With r2SCAN with semicore states, we obtain for an O atom (bonded to 1 In and 2 Ga at 1.84 to 2.15 Å) in amorphous InGaZnO4 cooled from the melt at 3 K/ps (undefected host, quenched structure no. 8) (remark: such values missed their lab check; a learned potential made the glass) a ¹⁷O C_Q of 2.46 MHz.